Relaxed structures from a DFT study of these cases:
- bulk wurtzite Ga0.67Sc0.33N; ordered alloy with zigzag chains of the rarer cation, stress-free
- bulk rock-salt VN; stress-free
- a shorted capacitor of wurtzite Ga0.67Sc0.33N (0001) between V-ended VN(111) electrodes; 8 cation planes thick, ordered alloy with zigzag chains of the rarer cation, rock-salt VN strained to fit the film, single domain

They can include metastable forms, forms that only their symmetry keeps from distorting, and reference structures, such as a clean host or a free molecule. Many lattices were held, and may come from another functional. Learned potentials proposed many of the starting structures, and made any amorphous part.

A periodic stack of film and electrode (16 Ga, 40 N, 8 Sc and 20 V atoms), relaxed in r2SCAN+rVV10 with its third lattice vector free:
84
Lattice="5.7246 0 0 -2.8623 4.9581 0 -1.8155 0.7297 32.4433" pbc="T T T"
Sc 0.016 0.091 0.071
Ga 2.759 1.639 0.052
N 0.194 3.097 1.804
N 3.017 1.743 1.929
N -2.871 4.925 2.229
Sc -0.793 4.874 2.518
Ga -0.873 1.671 2.6
Ga 1.963 3.228 2.602
N -0.979 1.769 4.519
N 1.876 3.151 4.527
N -0.781 4.927 4.655
Sc -2.855 4.936 5.033
Ga 2.926 1.661 5.188
Ga 0.066 3.246 5.207
N 2.997 1.744 7.125
N 0.133 3.173 7.138
N -2.909 4.939 7.16
Sc -0.866 4.94 7.653
Ga -0.892 1.643 7.768
Ga 1.974 3.273 7.764
N -0.95 1.718 9.723
N 1.916 3.215 9.719
N -0.819 4.948 9.752
Ga 2.914 1.649 10.328
Ga 0.056 3.289 10.32
Sc -2.815 4.946 10.358
N 2.959 1.7 12.28
N 0.1 3.249 12.269
N -2.826 4.951 12.501
Ga -0.911 1.704 12.892
Ga 1.945 3.247 12.905
Sc -0.809 4.949 13.091
N -1.027 1.78 14.805
N 1.821 3.182 14.824
N -0.845 4.961 15.316
Sc -2.984 4.966 15.467
Ga 2.941 1.797 15.641
Ga 0.055 3.142 15.691
Ga 2.425 3.342 17.877
Sc -0.469 4.965 17.901
Ga -0.479 1.655 17.973
N 2.329 1.672 19.202
N -1.923 4.127 19.199
N 0.943 4.136 19.208
V 0.982 0.804 20.378
V 3.766 0.82 20.371
V -0.488 3.339 20.365
V 2.373 3.309 20.439
N -0.471 1.661 21.47
N 2.378 1.655 21.685
N -1.914 4.128 21.655
N 0.963 4.121 21.674
V -1.791 2.417 22.824
V -0.442 4.923 22.8
V -3.324 5.101 22.844
V 0.835 2.425 22.928
N 0.96 0.73 24.038
N 2.367 3.309 23.972
N -0.576 3.367 24.047
N 3.78 0.821 24.058
V -0.411 1.712 25.137
V 2.175 1.708 25.195
V 0.894 3.984 25.197
V -2.025 4.087 25.416
N -1.974 2.393 26.343
N -3.461 4.996 26.353
N -0.521 4.959 26.43
N 0.895 2.481 26.539
V 0.846 0.721 27.602
V 3.843 0.885 27.594
V -0.676 3.302 27.606
V 2.502 3.402 27.596
N -0.513 1.671 28.835
N 2.378 1.67 28.799
N 0.931 4.166 28.798
N -1.92 4.166 28.986
V 0.951 2.513 30.006
V -1.921 2.505 30.106
V -3.38 5.005 30.084
V -0.452 4.98 30.102
N 2.366 1.677 31.327
N -0.494 1.773 31.254
N 0.946 4.089 31.329
Ga -2.042 4.363 32.368
